Calculated properties

Compound; System; Functional; CN_eff(N); Mean bond length around N [Å]
zinc blende AlN co-doped with 12.5% Ga and 12.5% Y on the cation sites; fully relaxed, single Al36Ga6Y6N48 SQS; r2SCAN+rVV10; 3.7; 1.923
planar-constrained hexagonal h-Al0.75Sc0.25N doped with Zr on 6.25% of cation sites and charge-balanced by 2.08% cation vacancies; epitaxially strained to the (0001) plane of the wurtzite phase at -3% biaxial strain, single Al32Sc12Zr3N48 SQS; r2SCAN+rVV10; 3.1; 1.843
layered hexagonal phase of AlN containing calcium at 16.7% and hafnium at 16.7% of the cation sites, constrained to stay flat; epitaxially strained to the (0001) plane of the wurtzite phase at -2% biaxial strain, single Al32Ca8Hf8N48 SQS; r2SCAN+rVV10; 3.0; 1.866
layered hexagonal phase of GaN containing strontium at 4.17% and titanium at 4.17% of the cation sites, constrained to stay flat; fully relaxed, single Ga44Sr2Ti2N48 SQS; r2SCAN+rVV10; 3.5; 1.953
polar Pca2₁ phase of Hf0.5Zr0.5O2 doped with N on 3.12% of anion sites and compensated by vacancies on 1.56% of O sites; (111)-oriented film at -2% biaxial strain, single Hf16Zr16O61N2 special quasirandom structure; r2SCAN+rVV10; 3.9; 2.122
rock-salt AlN co-doped with 12.5 at.% Zn and 4.17 at.% W (cation basis); fully relaxed, single Al40Zn6W2N48 SQS; r2SCAN+rVV10; 5.8; 2.037
layered hexagonal phase of AlN containing magnesium at 16.7% and titanium at 16.7% of the cation sites, constrained to stay flat; epitaxially strained to the (0001) plane of the wurtzite phase at -3% biaxial strain, single Al32Mg8Ti8N48 SQS; r2SCAN+rVV10; 3.3; 1.802
layered hexagonal (held flat) GaN with Mg on 8.33% of the cation sites and Ge on 8.33% of the cation sites; stress-free, one quasi-random Ga40Mg4Ge4N48 cell; r2SCAN+rVV10; 3.7; 1.952
rock-salt GaN co-doped with 16.7 at.% Zn and 16.7 at.% Ge (cation basis); fully relaxed, single Ga32Zn8Ge8N48 SQS; r2SCAN+rVV10; 5.8; 2.100
(In, Gd)-codoped w-AlN with In on 8.33% and Gd on 8.33% of cation sites; fully relaxed, single Al40In4Gd4N48 SQS; r2SCAN+rVV10; 3.7; 1.921
rock-salt AlN co-doped with 8.33 at.% Be and 8.33 at.% Zr (cation basis); fully relaxed, single Al40Be4Zr4N48 SQS; r2SCAN+rVV10; 5.5; 2.019
rock-salt GaN co-doped with 12.5 at.% Li and 25 at.% Zr (cation basis); fully relaxed, single Ga30Zr12Li6N48 SQS; r2SCAN+rVV10; 4.8; 2.103